formula, symmetry, case, functional, result
Y3In3TiS8, "R-3m, no. 166", free holes, HSE06+SOC, "S (300 K, doping 1e+18 cm⁻³) 343 μV K⁻¹; S (300 K, doping 1e+19 cm⁻³) 161 μV K⁻¹; S (300 K, doping 1e+20 cm⁻³) 48 μV K⁻¹"
stillwellite-type SrBAsO5, -, free holes, r2SCAN+SOC, "S (300 K, doping 1e+18 cm⁻³) 692 μV K⁻¹; S (300 K, doping 1e+19 cm⁻³) 494 μV K⁻¹; S (300 K, doping 1e+20 cm⁻³) 296 μV K⁻¹; S (300 K, doping 1e+21 cm⁻³) 89 μV K⁻¹"